Calculations on intermetallic MgAg2Zn6 (space group C2/m) with DFT (r2SCAN) yield a mean distance from the Ag site to its 11 nearest neighbours of 2.814 Å.